Computed values

When BaZrSi3O9 in P-6c2 is calculated with r2SCAN, Reuss's bound at 300 K, the BR (300 K, r2SCAN) is 106.2 GPa.
When Sc2NiOs3 in R-3m is calculated with r2SCAN, Reuss's bound at 300 K, the BR (300 K, r2SCAN) is 214.7 GPa.
When Na5Nd4Si4O16F in I-4 is calculated with r2SCAN, Reuss's bound at 300 K, the BR (300 K, r2SCAN) is 96.7 GPa.
When Al2GeTe in I-42d is calculated with r2SCAN+rVV10, Reuss's bound at 300 K, the BR (300 K, r2SCAN) is 55.8 GPa.